DFT results

r2SCAN on HSE06 geometries gives substitutional Fe in cubic diamond (carbon) (charge -1, spin 1/2, about C3v symmetry, nucleus: Fe with 4 C at 1.75 Å, part of the defect and with the most spin) a N↑ − N↓ in the atom's Voronoi cell of 0.595 electrons.
RPBE ΔSCF on r2SCAN+rVV10 geometries predicts that a C atom (bonded to H and 2 C, and to Ir of the surface; C-C 1.48 to 1.51 Å, C-surface Ir 2.10 Å; one of 3 alike) of intact adsorbed RuCp2 on clean Ir(111) (surface coverage 0.98 nm⁻²) (remark: not checked against measurements; partly dissociated, with a bond stretched by over 18%; at best metastable, as a reacted form is lower) has a C 1s core-level shift relative to C bonded to H, 2 C and Ru in gas-phase RuCp2 (adsorbate-free surface's work function added) of -0.95 eV.
HSE06-D3(BJ)//r2SCAN+rVV10 with a ωB97M-V cluster correction gives the etch step (*N)3Si(NH2) + HCl(g) → (*N)3SiCl + NH3(g) (HCl replacing NH2) on β-Si3N4(10-10) surface with 4.5 NH2 groups and 4.5 NH groups per nm² (supercell cross-section 1.32 nm²) (remark: not checked against measurements) a ΣE(isolated products) − ΣE(isolated reactants) of -0.30 eV, a final-state energy relative to the separated reactants (products still adsorbed) of -0.71 eV and a desorption energy of the gas-phase product of 0.41 eV.
r2SCAN molecular dynamics gives one impact of a neutral 25 eV Ar atom on initially bare TiN(100), after adding 8.4 Cl per nm² (incident along the normal, aimed at a point 0.1 Å from the highest atom, which is Cl, on a line that passes 0.10 Å from Cl 2.2 Å above the top and 0.10 Å from Ti at the top, slab at 0 K, depths below the host's highest atom, negative above it) (remark: one trajectory, not a mean) a depth z of the projectile 1.2 fs into the simulation of -5.87 Å, a depth z of the projectile 7.1 fs into the simulation of -5.22 Å, a depth z of the projectile 13.1 fs into the simulation of -4.57 Å, a depth z of the projectile 19.4 fs into the simulation of -3.93 Å, a depth z of the projectile 26.1 fs into the simulation of -3.46 Å and a depth z of the projectile 35.5 fs into the simulation of -3.29 Å.
r2SCAN meta-GGA gives ZrO2 (zirconium oxide) [Pca21] (polar orthorhombic, shortest axis b and longest a, tensile loading along [100] with the other five stress components relaxed) a length of the most stretched Zr–O bond at 0% tensile strain of 2.267 Å, a length of the most stretched Zr–O bond at 1% tensile strain of 2.292 Å, a length of the most stretched Zr–O bond at 2.5% tensile strain of 2.340 Å, a length of the most stretched Zr–O bond at 3.8% tensile strain of 2.395 Å, a length of the most stretched Zr–O bond at 4.4% tensile strain of 2.434 Å and a length of the most stretched Zr–O bond at 5% tensile strain of 2.483 Å.
r2SCAN molecular dynamics gives one impact of a neutral 50 eV Ar atom on Si(111), with one H on each top Si atom, after 5.2 exchanges per nm² of H for Cl (incident along the normal, aimed at a point 0.1 Å from the highest Si atom, on a line that passes 0.10 Å from H 1.5 Å above the top and 0.10 Å from Si at the top, slab at 0 K, depths below the host's highest atom, negative above it) (remark: one trajectory, not a mean) a kinetic energy of the projectile at t = 23.6 fs of 22.26 eV, a kinetic energy of the projectile at t = 31 fs of 8.00 eV, a kinetic energy of the projectile at t = 148.6 fs of 0.18 eV, a kinetic energy of the projectile at t = 249.8 fs of 1.61 eV, a kinetic energy of the projectile at t = 311.4 fs of 2.21 eV and a kinetic energy of the projectile at t = 390.6 fs of 2.21 eV.
LAK on r2SCAN geometries gives an O atom (bonded to 3 In and 1 Zn at 2.11 to 2.32 Å) in amorphous oxide with a metal composition of In:Ga:Zn = 3:2:1 (undefected host, quenched structure no. 3) (remark: such values missed their lab check; a learned potential made the glass) a ¹⁷O quadrupole coupling C_Q (eQV_zz/h) of -3.07 MHz.
ωB97X-D3(BJ) gives gaseous Mn(CH3)Cp a permanent electric dipole moment (μ) of 0.77 D.
r2SCAN on r2SCAN+rVV10 geometries gives a W atom (in F5W; bonded to 5 F, and to O of the surface) of the adsorbed product of the step O-H* + WF6 → O-WF5* + HF on 4H-SiC(0001) with a monolayer of OH (one on each top Si site) (surface coverage 1.02 nm⁻²) (remark: an idealized termination; the product may have lower forms; less sure, as electrons probably drifted into a level that the hole pulls down) a Q_Bader of W (final state, incl. core-hole charge) of 3.13 e and an adsorbate Bader electron gain in the core-hole state (overstates charge transfer) of 0.71.
HSE06-D3(BJ) on r2SCAN+rVV10 geometries gives one Se atom on a free-standing graphene sheet bearing a Stone–Wales defect (landing-site geometry) (remark: bonds of the sheet break open; new bonds form within the sheet; the atom heals the defect) a net magnetic moment of 2 μB.
ωB97X-D3(BJ) predicts that the gas-phase reaction Ru(C2H5)Cp(CO)2 + Si(CH3)(OSiH3)3 → Ru(CH3)Cp(CO)2 + Si(OSiH3)3(CH2CH3) (second reactant: a molecular model of a methyl; surface modeled: a low-k organosilicate) has a 298 K reaction entropy at 1 bar of 11.2 J/(mol K) and a ΔZPVE from reactants to products of -0.3 kJ/mol.
r2SCAN + T-matrix and Boltzmann transport predicts that Be substituting for Ga in ZnInGaO4 (IGZO) [R3m] (ordered model, q = -1, n_def = 1×10²⁰ cm⁻³, without phonon-carrier scattering) (remark: this method missed its lab check on dopants that give free carriers; the defect's scattering is probably a little low; the real, disordered material conducts heat much less well) has a c-axis lattice thermal conductivity κ_L at room temperature of 15.5 W/(m K).